Formula, Space group, Method, Orientationally averaged effective hole mass (harmonic average) [mₑ]
KScTi2O6, I-42m, PBEsol, 1.047
Ga5AlAs6, Cm, PBEsol, 0.088